At the r2SCAN+rVV10 level, neutral H in an interstitial position (H<sub>i</sub>) in orthorhombic Ti<sub>2</sub>CN (space group Pmmn, #59) (32-atom supercell, referenced to the pure elements) (remark: doubtful: it includes the strain energy of another functional's geometry) shows an E<sub>form</sub> of 1.5 eV.